Calculated properties

Calculations on tetragonal W4Fe2Ge [P4/nmm] with r2SCAN (remark: the magnetic order is undecided) yield a magnetization M of 0.74 μB per atom. With r2SCAN, we obtain for hexagonal MoNi4P [P-62m] a magnetization M of 0.48 μB per atom. With r2SCAN, we obtain for Na2NiScO4 [P-1] (remark: the magnetic order is undecided) a magnetization M of 0.00 μB per atom. With r2SCAN, we obtain for Ga4Si [I-4] a magnetization M of 0.00 μB per atom. With r2SCAN, we obtain for Co4Rh5Pt [Amm2] a magnetization M of 1.26 μB per atom. Calculations on trigonal ScMo2N3 [P3m1] with r2SCAN yield a magnetization M of 0.00 μB per atom. With r2SCAN, we obtain for trigonal Sr3NiPt5 [P-3m1] a magnetization M of 0.00 μB per atom. With r2SCAN, we obtain for cubic ordered GaAs0.75P0.25 [P-43m] a magnetization M of 0.00 μB per atom. With r2SCAN, we obtain for orthorhombic Cu2AuSn [Pmmn] a magnetization M of 0.00 μB per atom. Calculations on orthorhombic Mo4Fe4GeSi3 [Pmn2_1] with r2SCAN yield a magnetization M of 0.00 μB per atom. Calculations on monoclinic GeMoO4 [Pc] with r2SCAN yield a magnetization M of 0.00 μB per atom. With r2SCAN+U, we obtain for tetragonal Mg7VO8 [P4/mmm] a magnetization M of 0.00 μB per atom.